With r2SCAN+rVV10//rev-vdW-DF2, we obtain for AlH* on Ru(0001) (remark: the same calculation in rev-vdW-DF2 missed its lab check) a formation energy (against Al(s) and H2(g)) of -1.32 eV.